compound  space group  method  ΔE_f [eV/atom]
Co2RuNiCu3  Amm2  DFT (PBEsol)  0.15